With r2SCAN, we obtain for a dilute Sb solute in Pd2B (space group Pnnm) a solution energy of Sb on the Pd site of 2.45 eV, a ΔH_sol(Sb on Pd site) at saturation of 2.99 eV, a ΔV per Sb-for-Pd substitution of 9.8 Å³ and a binding energy E_bind of the Sb–vacancy pair (Sb on the Pd sublattice) of 1.65 eV.